crystal	case	theory	resulting in-plane strain in the transverse direction [%]
ordered Hf0.5Zr0.5S2	2D form, +3% in-plane uniaxial strain perpendicular to the shortest lattice vector	DFT-PBE	-0.490
BiIn2SbTe6	2D form, uniaxial strain of -2% parallel to the shortest primitive vector	DFT-PBE	0.675